formula & symmetry & case & method & remark & result \\
\hline
BiAuOTe & P4/nmm & using the AgBiOTe cell parameters & DFT (PBEsol) & without LO-TO splitting & highest zone-center phonon frequency 355 cm-1 \\
Ti₂CSi & P6₃/mmc & (0001) in-plane biaxial strain of +1% & HISS & - & calculated band gap 0.00 eV \\
BaCl4 & P-1 & - & DD-PBE0 & - & calculated smallest direct gap 5.165 eV \\
MgYScCo2 & I-4m2 & - & DFT (PBEsol) & without LO-TO splitting & highest zone-center phonon frequency 346 cm-1 \\
V2O & P-3m1 & - & DFT-LDA & - & density of states within about 0.2 eV of the Fermi level 0.685 states/eV per atom; mean Fermi velocity 2.531 10⁵ m/s \\
GaAgHf & P-6m2 & using the HfAgSi cell parameters & PBEsol+SOC & - & calculated band gap 0.00 eV \\
1T-TaTe₂ & P-3m1 & - & r2SCAN+D3(BJ) & - & density of states within about 0.2 eV of the Fermi level 0.577 states/eV per atom; mean Fermi velocity 5.175 10⁵ m/s \\
AlGaBSb₃ & Imm2 & - & DFT-LDA & - & transverse speed of sound in a polycrystal 2.777 km/s; elastic Debye temperature 316.8 K \\
WSc₆O₁₂ & R-3 & using the Ti₆WO₁₂ cell parameters & r2SCAN meta-GGA & - & lowest optical phonon at the zone centre (negative if imaginary) 146.8 cm⁻¹ \\
Bi₃SbSe₂Te₄ & R3m & under uniaxial strain of +0.75% in the [1-100] direction & rVV10 & - & volume 33.5 Å³/atom \\
HgAg₂GeS₂Te₂ & C2 & under uniaxial strain of -3% in the [010] direction & MACE-MPA-0 (machine-learned potential) & - & volume 28.1 Å³/atom \\
Ba4Ag & Pm-3m & - & DFT (PBEsol) & doubtful & phonon-limited resistivity at 300 K 62.7 μΩ cm \\
ZnBeS₂ & P-4m2 & - & r2SCAN meta-GGA & - & density 3.404 g/cm³; mean distance to the nearest neighbour 2.184 Å; lattice constant a 3.610 Å; lattice constant c 5.186 Å; shortest distance from Zn to another atom 2.307 Å \\
In₂Ir₃Zr₂ & R-3m & - & PET-OMat-S (machine-learned potential) & - & formation energy -0.63 eV/atom \\
CdLiKS₂ & P2/c & - & LMBJ & doubtful & hole mass (harmonic mean over directions) 1.371 m_e \\
Ag₄SiGeSe₆ & Cm & using the Ag₄SiGeS₆ cell parameters & HSE06 hybrid DFT & - & calculated smallest direct gap 0.841 eV \\
ZnCsP & P6₃/mmc & - & HSE06 hybrid DFT & without LO-TO splitting & highest zone-center phonon frequency 306 cm-1 \\
Co₂ZrCa & P4/mmm & using the CaZrIr₂ cell parameters & DFT-LDA & doubtful & mean Fermi velocity 2.322 10⁵ m/s \\
Bi4P2S3 & P-3m1 & - & DFT-LDA & - & mean electron effective mass 0.13 m_e \\
CuScSi & P6₃/mmc & +1.6% biaxial strain parallel to (0001), zero out-of-plane strain & HSE06 hybrid DFT & - & calculated band gap 0.00 eV \\
Pt3CuAl2 & P4/mmm & - & HSE06 hybrid DFT & - & volume 14.0 Å³/atom \\
Sr₂BaSiO₅ & Fmmm & - & optB88-vdW & doubtful: it includes the strain energy of another functional's geometry & energy of mixing from Ba3SiO5 and Sr3SiO5 in the I4/mcm structure 43.38 meV/atom \\
AlAg₂Ba₂ & Immm & - & r2SCAN+SOC & - & formation energy -0.25 eV/atom \\
AgCuHgSnS4 & I-4 & - & DFT (PBEsol) & - & lowest optical phonon at the zone centre (negative if imaginary) 33.86 cm⁻¹ \\
PtAgIn6 & P-6m2 & - & DFT (PBEsol) & - & lowest optical phonon at the zone centre (negative if imaginary) -51.17 cm⁻¹ \\
BeCdSn2As4 & I-42m & - & r2SCAN meta-GGA & - & formation energy -0.22 eV/atom \\
Zn₂MgS₂Te & Imm2 & under uniaxial strain of -0.8% in the [100] direction & HSE06 hybrid DFT & - & calculated band gap 2.02 eV \\
GaZn₂Cd & P4/mmm & - & WC & - & volume 17.3 Å³/atom \\
SnZn₂Mg₂GeO₈ & C2/m & - & DFT (PBEsol) & - & volume 10.9 Å³/atom \\
FrK3Cl4 & Cmmm & - & rev-vdW-DF2 & - & lowest optical phonon at the zone centre (negative if imaginary) 39.28 cm⁻¹ \\
Pt₂Mo & Immm & (100) in-plane biaxial strain of +0.8% & HSE06 hybrid DFT & - & calculated band gap 0.00 eV \\
K2TlCl3 & Immm & - & MACE-MPA-0 (machine-learned potential) & - & volume 33.8 Å³/atom \\